- amorphous InGaZnO4 quenched at 270 K/ps, O atom (of a hydroxyl; neighbours In at 2.15 Å (which has 5 O), In at 2.18 Å (6 O), In at 2.43 Å (7 O); H at 0.978 Å; 0.98 Å from the defect) at interstitial H (charge +1; as a hydroxyl; nearest metals In at 2.6 Å, In at 2.7 Å, In at 2.8 Å, Ga at 2.8 Å and Zn at 2.9 Å): HSE06 ΔSCF on r2SCAN geometries (remark: a learned potential made the glass; includes a lasting rearrangement of the glass; without the cell's charged background, about 0.2 eV higher per unit of positive charge) oxygen 1s core-level binding energy minus its mean value in the film without defects 1.42 eV